{"formula": "P on Se's site in free-standing monolayer WSe2 (2H) under 2% biaxial compression", "xc": "r2SCAN+rVV10", "stable defect charge q (EF = midgap) [e]": -1}